hcp nickel(0001) slab in P63/mmc, 4.0 Å film by DFT (PBEsol) => N(E) within ~0.2 eV of EF 1.902 states/eV per atom, spin polarization near the Fermi level -81.78 %, maximum site-projected spin moment 0.752 Bohr magnetons
osbornite (titanium nitride), (001) slab, 4.2 Å film by DFT (PBE) => N(E) within ~0.2 eV of EF 0.529 states/eV per atom
fcc copper(111) slab, 6.2 Å film by DFT (PBE) (remark: doubtful) => N(E) within ~0.2 eV of EF 0.357 states/eV per atom
Li5Mg intermetallic in P-62m, (10-10) slab, 18.3 Å film by RPBE => N(E) within ~0.2 eV of EF 0.485 states/eV per atom
AuCuSn2 intermetallic in P-6m2 by DFT (PBEsol) => N(E) within ~0.2 eV of EF 0.339 states/eV per atom, G_Hill 30.26 GPa, aggregate Young's modulus Y (VRH) 81.82 GPa, second-order elastic constant C11 121.5 GPa, second-order elastic constant C12 88.54 GPa, second-order elastic constant C13 60.13 GPa
ordered Hf0.5Zr0.5Se1.25Te0.75 in Pm, 2D slab, 2 layers by PBE+D3(BJ) (remark: doubtful: the k-mesh, or the interpolation on it, may be too coarse) => N(E) within ~0.2 eV of EF 0.167 states/eV per atom
zirconium tantalum carbide (ZrTaC2) in R-3m, (10-10) slab, 3.7 Å film by DFT (PBEsol) => N(E) within ~0.2 eV of EF 0.351 states/eV per atom
hcp rhodium by DFT (PBE) => N(E) within ~0.2 eV of EF 1.736 states/eV per atom, mean magnitude of the group velocity on the Fermi surface 3.894 10⁵ m/s
CoNiGeSi(110) slab in P4mm, 6.6 Å film by DFT-LDA => N(E) within ~0.2 eV of EF 0.661 states/eV per atom
hexagonal close-packed iridium(10-10) slab, 14.1 Å film by r2SCAN meta-GGA => N(E) within ~0.2 eV of EF 1.264 states/eV per atom
Ta2MoCo intermetallic in Fm-3m, (110) slab, 8.9 Å film by DFT (PBE) => N(E) within ~0.2 eV of EF 0.850 states/eV per atom, spin polarization near the Fermi level 7.20 %, maximum site-projected spin moment 0.995 Bohr magnetons
FeTe2, (010) film, about 9 Å thick, with S for the outermost Te by DFT (PBE) => N(E) within ~0.2 eV of EF 0.667 states/eV per atom, spin polarization near the Fermi level -6.08 %, maximum site-projected spin moment 0.288 Bohr magnetons
LiTiO2 in P4/mmm by DFT (PBE) => N(E) within ~0.2 eV of EF 0.295 states/eV per atom, mean magnitude of the group velocity on the Fermi surface 5.279 10⁵ m/s
AlTaCSi(11-20) slab in R3m, 7.6 Å film by DFT (PBEsol) => N(E) within ~0.2 eV of EF 0.228 states/eV per atom
scandium niobium silicide (ScNbSi4) in Amm2 by DFT (PBE) (remark: doubtful) => N(E) within ~0.2 eV of EF 0.202 states/eV per atom
NaTh3 in Pm-3m by DFT-LDA => N(E) within ~0.2 eV of EF 1.552 states/eV per atom